Calculated properties

TaMnSi(0001) surface (P-62m, #189), outermost layer Ta3Si, subsurface Mn3Si2 by DFT-r2SCAN → electron work function 4.45 eV
TaRhS4 (Pmn21) by r2SCAN+rVV10 → monolayer EA 5.51 eV, layer thickness d (between outermost atomic centres) 3.20 Å, lattice strain on going from bulk to free-standing monolayer 0.0 %, d_interlayer (bulk) 5.90 Å, minimum interatomic separation between neighbouring layers 3.51 Å